Crystal, Space group, Case, Theory, Remark, Result
Pt2Se3S, C2/m, -, rev-vdW-DF2, -, D_calc 9.121 g/cc; ⟨dNN⟩ 2.478 Å; cell length a 11.86 Å; unit-cell parameter b 3.734 Å; c-axis lattice parameter 11.86 Å; cell angle beta (conventional cell) 114.0 °
Fe₂PtB₂, "P4/mbm, #127", -, PBEsol+DMFT, -, calculated band gap 0.00 eV
Sr2Au4Ga3Al, C222, "In substituting for Au (site 3 of 3), 1 in 12", r2SCAN+SOC, doubtful: it includes the strain energy of another functional's geometry, substitutional energy 0.93 eV
Cu₇BiO₁₂, "Im-3, #204", "neutral V(Cu) defect (4-fold site), supercell size: 40 atoms, reference: pure elements", r2SCAN meta-GGA, -, E_f 5.18 eV
Zr₇TiN₈, "P4/mmm, #123", "neutral Hᵢ defect, supercell size: 32 atoms, reference: pure elements", HSE06 hybrid DFT, doubtful: it includes the strain energy of another functional's geometry, E_f 1.40 eV
monoclinic K2Na3AuO4, C2/m, "Rb atom occupying a K lattice site, substitution level 1/6", r2SCAN0, -, calculated maximum gap around the Fermi energy 4.282 eV; calculated electronic gap between occupied and empty levels 4.282 eV
Sr₂CoCuP₂, "P-6m2, #187", "neutral V(Sr) defect, simulation box of 24 atoms", GGA-PBEsol, doubtful, net μ_spin per cell 3.368 μ_B
NbVMo₃, "C2/c, #15", "W(Mo) defect (next to 7 Mo, 6 Nb and 1 V), 1-in-18 replacement", r2SCAN meta-GGA, -, substitutional energy 0.01 eV
HfNbAu, "P4/nmm, #129", "(100) surface, slab thickness = 6.8 Å", HSE06 hybrid DFT, -, work function Φ 3.69 eV
ScNi₂B, "P3₂12, #153", "Pt(Ni) defect, 1-in-18 replacement", GGA-PBEsol, -, substitutional energy -0.69 eV
Sc₄IrNi₂, "R-3m, #166", "(0001) surface, slab thickness = 14.4 Å", mBEEF, -, work function Φ 2.71 eV
RbTeS2, P1, -, GGA-PBEsol, -, shear modulus (VRH average) 6.55 GPa; Hill-averaged Young's modulus 17.12 GPa; highest zone-center phonon frequency of the computed cell 461.1 cm-1; Poisson's ratio (Voigt–Reuss–Hill average) 0.306; polycrystalline longitudinal sound velocity 2.558 km/s; aggregate shear-wave velocity VS 1.351 km/s